Simulation summary

rev-vdW-DF2 run on SeTeZr (space group C2/m, no. 12) (remark: doubtful: it relaxed to a cell whose proportions differ from the given one's by over 8%) finished: electronic density of states near the Fermi level (within about 0.4 eV) = 0.231 states/eV per atom